According to r²SCAN, barium vanadium sulfide (BaVS₃) in Pm-3m, #221 (at 4 GPa) has a calculated E_gap of 0.00 eV. At the vdW-DF-C09 level, orthorhombic Ag₃Sn (-2% biaxial strain in the (100) plane) shows a density of states within about 0.2 eV of the Fermi energy of 0.265 states/eV per atom. At the WC level, BTO (BaTiO₃) in P3m1, #156 shows a calculated E_gap of 2.08 eV. In the lab, BaTiO3 (P4mm) shows a band gap of 3.2 eV (undoped). According to r2SCAN+D4, C₁₈H₁₀Te₄ in P-1, #2 (at 4.5 GPa) has a calculated E_gap of 0.00 eV. At the PET-MAD-S 1.6 (machine-learned potential) level, ZrScAg₈ in C2/m, #12 shows a lowest optical phonon frequency at Γ (imaginary shown as negative) of 62.13 1/cm. At the PBEsol level, YScAlIn₃Te₆ in P1, #1 shows a ΔE relative to the C2 ordered structure (40% unlike pairs) of 18.99 meV atom⁻¹. According to PBEsol, ordered Hf₀.₇₅Zr₀.₂₅O₂ in P-4m2, #115 (-3% biaxial strain in the (110) plane) has a lattice strain perpendicular to the (110) planes of 1.223 %. According to MACE-MPA-0 (machine-learned potential), Nb₂Ru₃Co in R-3m, #166 (remark: without LO-TO splitting) has a top zone-centre optical mode of 273 1/cm. At the BEEF-vdW level, Mo₄CoGaS₈ in F-43m, #216 (remark: doubtful: it includes the strain energy of another functional's geometry) shows a formation energy of -0.70 eV atom⁻¹. According to r2SCAN+D3(BJ), Cs₃H₂F in I4/mmm, #139 has an atomic volume of 29.4 A^3/atom. According to PET-OMat-S (machine-learned potential), AuGeSb in F-43m (remark: without LO-TO splitting) has a top zone-centre optical mode of 101 1/cm. At the r²SCAN level, Hf6CrSn2 in P-62m (+2.4% biaxial strain in the (10-10) plane) shows an atomic volume of 21.3 A^3/atom. According to PBEsol, Mo₃VS₈ in P-6m2, #187 (+1.5% biaxial strain in the (0001) plane) has a density of states within about 0.4 eV of the Fermi energy of 0.172 states/eV per atom, a degree of spin polarisation around EF of -18.51 % and a maximum atom-resolved spin moment of 0.625 μ_B. At the LDA level, ZnSbAs in P3m1, #156 shows a density of states within about 0.2 eV of the Fermi energy of 0.378 states/eV per atom. At the N12 level, MgAc₂O₄ in I4/mmm, #139 shows a lowest optical phonon frequency at Γ (imaginary shown as negative) of 61.95 1/cm, an average electronic part of the relative permittivity of 4.400, a static refractive index n(0) averaged over directions of 2.098 and a birefringence (ne − no) of 0.046. At the SOGGA level, MoPt5Cu4 in P4/mmm (+1% biaxial strain in the (001) plane) shows a density of states within about 0.2 eV of the Fermi energy of 0.817 states/eV per atom. At the PET-OMat-S (machine-learned potential) level, BaAgAl3 in I4mm (remark: without LO-TO splitting) shows a top zone-centre optical mode of 261 1/cm. According to TPSS, MgSnBi₂ in I-42d, #122 has an atomic volume of 38.5 A^3/atom. At the HSE06 level, Ba₃W₂O₉ in R-3m, #166 (at 6 GPa) shows an a of 5.654 Å, a c-axis length of 20.48 Å, a ρ of 8.116 g/cm^3, a ⟨dNN⟩ of 2.066 Å, a longest Ba–neighbour distance in the first coordination sphere of 2.978 Å and a volume change of -4.890 %. According to LDA, Mn4SnC2As in P-6m2 (remark: not the ground state) has a K0 of 175 GPa. At the r²SCAN level, CoAg2Cu in P4/mmm shows a magnetic moment of 0.49 μB/atom. According to CHGNet 0.3.0 (machine-learned potential), NpCuSbO in P4/nmm, #129 (remark: doubtful: it relaxed to a cell whose proportions differ from the given one's by over 8%) has an atomic volume of 18.4 A^3/atom. At the PBEsol level, RbBiS2 in R3m shows a C33 of 74.04 GPa, a C44 of 21.32 GPa, a VRH Poisson's ratio of 0.274, an aggregate compressional wave velocity VP of 3.625 km/s, an isotropic aggregate VS of 2.023 km/s and a Debye temperature ΘD from the average sound velocity of 220.5 K. According to r²SCAN, Nb₆AgPd₃ in Amm2, #38 has a K0 of 179 GPa. According to LDA, FeCo2PtN in P4/mmm (at 9 GPa) has a magnetic moment of 1.11 μB/atom. According to PBEsol, SiN2 in Pa-3 has an atomic volume of 7.3 A^3/atom. At the HSE06 level, Y₄Rh₃Pt in P4/mmm, #123 shows a density of states within about 0.2 eV of the Fermi energy of 0.346 states/eV per atom. At the HSE06 level, K₂Au₂TiTe₄ in C222, #21 shows a formation energy of -0.72 eV atom⁻¹. According to r²SCAN, Au₂CuAl₄ in C2/m, #12 (at 1 GPa) (remark: doubtful: it relaxed to a cell whose proportions differ from the given one's by over 8%) has a density of states within about 0.2 eV of the Fermi energy of 0.265 states/eV per atom. According to r²SCAN, ilmenite-type zinc metasilicate in R-3, #148 (+2% biaxial strain in the (10-10) plane) has a total energy per atom referenced to zero strain of 6.973 meV atom⁻¹ and an average of the two in-plane principal stresses (tension taken as positive) of 6.022 GPa. At the PBEsol level, Co₄AgAl₅ in P4/mmm, #123 shows an atomic volume of 12.2 A^3/atom. According to OFR2, Ti₆GeSb in Pm-3, #200 has a density of states within about 0.2 eV of the Fermi energy of 1.538 states/eV per atom.